We ran r2SCAN+rVV10 on AlSiS (No. 166) (absolute temperature 600 K) and found that its frequency at 50% cumulative lattice thermal conductivity for 100 nm grains is 119 cm⁻¹ and its frequency at 90% cumulative lattice thermal conductivity for 100 nm grains is 205 cm⁻¹.
We ran r2SCAN + spin-orbit coupling on p-type carriers in Zn₂HgTe₃ (No. 9) (remark: The undoped crystal's own electrons and holes change the coefficient by 10 μV/K or more up to 10¹⁸ per cm³ at 900 K, and the second set's often at heavier doping and lower temperature too. Those values hang on the gap, and on giving electrons and holes the same relaxation time. r2SCAN usually makes a gap too narrow. HSE06 gives these bands a gap of 1.14 eV) and found that its max. power factor/τ (T = 300 K) is 5.3 ×10¹⁰ W/(m K² s), its max. power factor/τ (T = 600 K) is 15 ×10¹⁰ W/(m K² s) and its max. power factor/τ (T = 900 K) is 28 ×10¹⁰ W/(m K² s).